Simulation summary

r²SCAN+rVV10 predicts that Hf2NiTe2 (P63/mmc) has a formation energy per atom of -0.4 eV per atom. HSE06 predicts that Ge2LiNa7O8 (P-1) has a computed Eg of 4.8 eV. r²SCAN+rVV10 predicts that Br4ClInPb2 (I4/mcm) has a mass density of 6.18 g/cm³, a signed distance to the hull of all other phases (positive above) of 7 meV/atom and an E_coh of 3.07 eV per atom. r²SCAN predicts that Cs2PbSn (C2) has an average volume per atom of 53 A^3/atom. GGA-PBE predicts that B3Ir5Sc2 (P4/mbm) has a computed Eg of 0.0 eV. the learned potential PET-OMATPES, at its own relaxed structure and not DFT's predicts that As2BaMn (Cmcm) has a V0 (MLIP-relaxed structure) of 26.21 A^3/atom, a MLIP formation energy (MLIP-relaxed structures) of -0.928 eV per atom and a ΔE_MLIP vs. competing phases (all phases MLIP-relaxed) of 23 meV/atom. GGA-PBE gives B10Na2Nb3 (R-3m) a mass density of 4.59 g/cm³, a signed distance to the hull of all other phases (positive above) of 91 meV/atom, an E_coh of 6.07 eV per atom and a density of states at the Fermi level of 0.21 per eV per atom. r²SCAN gives CaSm3Be (Pm-3m) a formation energy per atom of 0.3 eV per atom.